Computed values

compound; space group; method; average volume per atom [Å³/atom]
RbAu2As; Pnma; r²SCAN; 35